Computed values

OH-terminated amorphous HfO2 (6.7 OH nm⁻²), reaction [C2H5O]* + Ru(tmm)(CO)3 → [C2H5O]Ru(tmm)(CO)2* + CO (Ru(tmm)(CO)3 = tricarbonyl(trimethylenemethane)ruthenium) at a full inhibitor layer of ethanol (bound by EtOH + OH* → C2H5O* + H2O; 5.9 per nm²), less one molecule per cell,, at a gas pressure of 10 Pa, in a 1.19 nm² simulation cell by transition-state theory on HSE06-D3(BJ)//r2SCAN+rVV10 (remark: not checked against measurements; a higher saddle may lie on the way; from a constrained structure, not a true saddle; one patch of a glass that a learned potential made; the constraint may raise the top; with estimated vibrations) => log10 of the net turnover frequency in s⁻¹ at 150 °C, neglecting competing reactions -34.3, log10 of the net turnover frequency in s⁻¹ at 250 °C, neglecting competing reactions -27.8, log10 of the net turnover frequency in s⁻¹ at 350 °C, neglecting competing reactions -23.4
W (110), bare, reaction PhPO3H2 → C6H6O3P* + H* (by C-H scission; PhPO3H2 = phenylphosphonic acid), at a gas pressure of 10 Pa, in a 1.13 nm² simulation cell by transition-state theory on r2SCAN+rVV10 (remark: this method missed its lab check on sticking probabilities; assumes that the H is carried off; with estimated vibrations) => log10 of the net turnover frequency in s⁻¹ at 150 °C, neglecting competing reactions 2.6, log10 of the net turnover frequency in s⁻¹ at 250 °C, neglecting competing reactions 4.1, log10 of the net turnover frequency in s⁻¹ at 350 °C, neglecting competing reactions 4.2, log10 of the net turnover frequency in s⁻¹ at 450 °C, neglecting competing reactions 4.2
Mo (110), bare, reaction MoO2(acac)2 → C10H13MoO6* + H* (by C-H scission; MoO2(acac)2 = bis(acetylacetonato)dioxomolybdenum) at a full inhibitor layer of (dimethylamino)trimethylsilane (bound by SiMe3(NMe2) → SiC5H14N* + ½ H2; 2.0 per nm²), less one molecule per cell,, at a gas pressure of 10 Pa, in a 1.54 nm² simulation cell by transition-state theory on optB88-vdW//r2SCAN+rVV10 (remark: not checked against measurements; its electronic state is in doubt; with estimated vibrations) => log10 of the net turnover frequency in s⁻¹ at 150 °C, neglecting competing reactions 4.2, log10 of the net turnover frequency in s⁻¹ at 250 °C, neglecting competing reactions 4.1, log10 of the net turnover frequency in s⁻¹ at 350 °C, neglecting competing reactions 4.1
OH-terminated amorphous Al2O3 (7.2 OH nm⁻²), reaction [C4H7O2]* + Mo(CO)6 → [C4H7O2]Mo(CO)5* + CO at a full inhibitor layer of butanoic acid (bound by nPrCOOH + OH* → C4H7O2* + H2O; 4.5 per nm²), less one molecule per cell,, at a gas pressure of 10 Pa, in a 1.11 nm² simulation cell by transition-state theory on rev-vdW-DF2//r2SCAN+rVV10 (remark: not checked against measurements; an unconfirmed saddle; one patch of a glass that a learned potential made; the reference layer relaxed to a lower form; the slab has a lower form; with estimated vibrations) => log10 of the net turnover frequency in s⁻¹ at 150 °C, neglecting competing reactions -13.6, log10 of the net turnover frequency in s⁻¹ at 250 °C, neglecting competing reactions -11.2, log10 of the net turnover frequency in s⁻¹ at 350 °C, neglecting competing reactions -9.6